{"formula": "hydroxylated α-cristobalite SiO2(101) with 4.9 single silanols per nm²", "case": "reaction O-AlMe(OiPr)* + H → O-AlMe(OCMe2)* + H2 (hydrogen abstraction by a radical; following O-H* + AlMe2(OiPr) → O-AlMe(OiPr)* + CH4; the grafted Al is bonded to one O and one OH of the surface), 1.63 nm² supercell", "xc": "HSE06-D3(BJ)//r2SCAN+rVV10", "remark": "not checked against measurements", "forward reaction barrier from the adsorbed state [eV]": 0.01, "relative energy of the transition state (zero = separated reactants) [eV]": 0.08, "reverse barrier from the adsorbed products [eV]": 0.54, "overall energy barrier including desorption (largest rise from any state to a later one) [eV]": 0.08}
{"formula": "H-covered Si(001)-2×1 with unrebonded SB steps", "case": "reaction Ge2H6(g) + H* → GeH3* + GeH4(g) (exchange with a surface group; the molecule's Ge atom gives one of its own H atoms to the leaving group, and takes the surface's) at a surface Si atom at a step's edge, 4.73 nm² cell", "xc": "RPBE//r2SCAN+rVV10", "remark": "not checked against measurements", "forward reaction barrier from the adsorbed state [eV]": 1.37, "relative energy of the transition state (zero = separated reactants) [eV]": 1.60, "reverse barrier from the adsorbed products [eV]": 1.10, "overall energy barrier including desorption (largest rise from any state to a later one) [eV]": 1.86}